Crystal & Symmetry & Case & Functional & Remark & Result \\
\hline
orthorhombic Fe1 O3 Sc1 & Amm2, no. 38 & - & DFT-PBEsol & not the ground state & lowest optical phonon at the zone centre (negative if imaginary) 173.0 cm⁻¹ \\
monoclinic P1 Ru1 Se1 & P2$_1$/c, no. 14 & - & DFT-PBEsol & - & lowest optical phonon at the zone centre (negative if imaginary) 133.3 cm⁻¹ \\
rhombohedral Al1 Ga3 N4 & R3m, no. 160 & +0.8% strain applied along the [11$\bar{2}$0] axis & GFN1-xTB (tight binding) & - & lowest optical phonon at the zone centre (negative if imaginary) 74.31 cm⁻¹ \\
W3Fe & Cmmm & - & SevenNet-l3i5 (machine-learned potential) & doubtful: it relaxed to a cell whose proportions differ from the given one's by over 8% & lowest optical phonon at the zone centre (negative if imaginary) 63.73 cm⁻¹ \\
rhombohedral Al1 Ba1 Cu2 & R$\bar{3}$m, no. 166 & +1.5% strain applied along the [0001] axis & DFT (LDA) & - & lowest optical phonon at the zone centre (negative if imaginary) 59.42 cm⁻¹ \\
AcScTeO6 & P312 & +2% uniaxial strain along [0001], other dimensions held & MACE-MPA-0+D3(BJ) (machine-learned potential) & - & lowest optical phonon at the zone centre (negative if imaginary) 102.3 cm⁻¹ \\
orthorhombic Co1 Pt2 & Immm, no. 71 & cell parameters taken from RhPt$_2$ & PET-OMat-S (machine-learned potential) & - & lowest optical phonon at the zone centre (negative if imaginary) 82.94 cm⁻¹ \\
rhombohedral As1 Mg1 Sb1 Sn1 & R3m, no. 160 & - & DFT-r2SCAN & - & lowest optical phonon at the zone centre (negative if imaginary) 48.05 cm⁻¹; mean lattice thermal conductivity at 300 K 13.00 W/(m K); lattice thermal conductivity across the c axis at 300 K 15.77 W/(m K); lattice thermal conductivity along the c axis at 300 K 7.472 W/(m K); mean lattice thermal conductivity at 300 K with a single isotope of each element 13.48 W/(m K) \\
tetragonal In1 Ru3 Ta2 & P4/mmm, no. 123 & - & DFT-PBEsol & - & lowest optical phonon at the zone centre (negative if imaginary) 82.93 cm⁻¹ \\
rhombohedral Cu2 Mg1 S2 & R$\bar{3}$m, no. 166 & - & DFT-PBEsol & - & lowest optical phonon at the zone centre (negative if imaginary) 68.95 cm⁻¹ \\
Cu2Sb-type MnAlGe & - & (110)-plane biaxial strain: -2% & DFT-PBEsol & - & lowest optical phonon at the zone centre (negative if imaginary) 125.1 cm⁻¹ \\
tetragonal Al4 As3 P1 & P$\bar{4}$m2, no. 115 & - & GFN1-xTB (tight binding) & - & lowest optical phonon at the zone centre (negative if imaginary) 53.87 cm⁻¹ \\